First-principles data

a-InGaZnO4 (cooling rate 3 K/ps), Ga atom (bonded to 5 O at 1.83 to 2.06 Å), defect-free, quenched sample 4 by r²SCAN (remark: such values missed their lab check; a learned potential made the glass) -> ⁷¹Ga quadrupole coupling C_Q (eQV_zz/h) 20.9 MHz, asymmetry η_Q of the quadrupole coupling tensor 0.33